DFT results

Dion–Jacobson rubidium calcium tantalate by r2SCAN meta-GGA => E$_{g}$ (r2SCAN, no SOC) 2.73 eV
C$_{6}$H$_{5}$Cu$_{2}$N$_{5}$ (P2$_{1}$/c) by r2SCAN meta-GGA => E$_{g}$ (r2SCAN, no SOC) 1.80 eV
NaGaHfBr$_{6}$ (sodium gallium hafnium bromide) (P-31c) by r2SCAN meta-GGA => E$_{g}$ (r2SCAN, no SOC) 2.30 eV
Mg$_{2}$TiSiN$_{4}$ (Pmn2$_{1}$) by r2SCAN meta-GGA => E$_{g}$ (r2SCAN, no SOC) 3.10 eV
Ca2ZrO4 (Pbam) by r2SCAN meta-GGA => E$_{g}$ (r2SCAN, no SOC) 4.37 eV
TeSe$_{2}$ (P1) by r2SCAN meta-GGA => E$_{g}$ (r2SCAN, no SOC) 0.64 eV
LiHgInF$_{6}$ (lithium mercury indium fluoride) (P4$_{2}$nm) by r2SCAN meta-GGA => E$_{g}$ (r2SCAN, no SOC) 3.00 eV
Rb2Ni3Se4 (Fmmm) by r2SCAN meta-GGA => E$_{g}$ (r2SCAN, no SOC) 0.68 eV
C$_{13}$H$_{17}$ClN$_{4}$O (P-1) by r2SCAN meta-GGA => E$_{g}$ (r2SCAN, no SOC) 2.75 eV
K$_{2}$MgHf$_{2}$Se$_{6}$ (potassium magnesium hafnium selenide) (C2/m) by r2SCAN meta-GGA => E$_{g}$ (r2SCAN, no SOC) 1.70 eV
Ca$_{4}$P$_{2}$Te (Fd-3m) by r2SCAN meta-GGA => E$_{g}$ (r2SCAN, no SOC) 1.90 eV
Cs$_{3}$Pb$_{2}$Br$_{4}$Cl$_{3}$ (Imm2) by r2SCAN meta-GGA => E$_{g}$ (r2SCAN, no SOC) 2.45 eV
BaV$_{2}$O$_{6}$ (barium metavanadate) (C222) by r2SCAN meta-GGA => E$_{g}$ (r2SCAN, no SOC) 3.15 eV
Ba$_{2}$Pt$_{3}$O$_{8}$ (barium platinum oxide) (R-3m) by r2SCAN meta-GGA => E$_{g}$ (r2SCAN, no SOC) 0.56 eV
Y$_{4}$Si$_{2}$O$_{7}$S$_{3}$ (I4$_{1}$/amd) by r2SCAN meta-GGA => E$_{g}$ (r2SCAN, no SOC) 2.97 eV; vs expt.: band gap = 3.6 eV (approximate)
BaSrAs2 (P-62m) by r2SCAN meta-GGA => E$_{g}$ (r2SCAN, no SOC) 0.34 eV
VCoSi (vanadium cobalt silicide) (F-43m) by r2SCAN meta-GGA => E$_{g}$ (r2SCAN, no SOC) 0.81 eV
Sn3S2Cl2 (C2/m) by r2SCAN meta-GGA => E$_{g}$ (r2SCAN, no SOC) 1.05 eV
sanbornite (barium disilicate) by r2SCAN meta-GGA => E$_{g}$ (r2SCAN, no SOC) 5.50 eV
Sr$_{2}$MgP$_{2}$ (strontium magnesium phosphide) (Cmc2$_{1}$) by r2SCAN meta-GGA => E$_{g}$ (r2SCAN, no SOC) 1.64 eV
Ba$_{3}$Y$_{2}$O$_{6}$ (barium yttrium oxide) (Pbam) by r2SCAN meta-GGA => E$_{g}$ (r2SCAN, no SOC) 3.04 eV
SrTi2F10 (C2/c) by r2SCAN meta-GGA => E$_{g}$ (r2SCAN, no SOC) 4.46 eV
Pa$_{2}$O$_{5}$H$_{2}$ (Cmmm) by r2SCAN meta-GGA => E$_{g}$ (r2SCAN, no SOC) 2.98 eV
HgPdSe2 (C2/m) by r2SCAN meta-GGA => E$_{g}$ (r2SCAN, no SOC) 0.64 eV
LaBi$_{5}$O$_{9}$ (lanthanum bismuth oxide) (Cm) by r2SCAN meta-GGA => E$_{g}$ (r2SCAN, no SOC) 1.58 eV
Be4TeO7 (F-43m) by r2SCAN meta-GGA => E$_{g}$ (r2SCAN, no SOC) 2.39 eV
cubic CaTiO3 (Pm-3m) by r2SCAN meta-GGA => E$_{g}$ (r2SCAN, no SOC) 2.33 eV; vs expt.: CaTiO3 (Pnma): band gap = 3.5 eV (powder)
C$_{3}$H$_{10}$N$_{9}$NaO$_{5}$ (Pc) by r2SCAN meta-GGA => E$_{g}$ (r2SCAN, no SOC) 3.16 eV
Na4ThSe4 (C2/m) by r2SCAN meta-GGA => E$_{g}$ (r2SCAN, no SOC) 2.59 eV
Ca$_{6}$GaN$_{5}$ (calcium gallium nitride) (P6$_{3}$/mcm) by r2SCAN meta-GGA => E$_{g}$ (r2SCAN, no SOC) 1.07 eV
TlTeS$_{3}$ (C2/m) by r2SCAN meta-GGA => E$_{g}$ (r2SCAN, no SOC) 0.57 eV
NaTaSiO$_{5}$ (C2/c) by r2SCAN meta-GGA => E$_{g}$ (r2SCAN, no SOC) 4.39 eV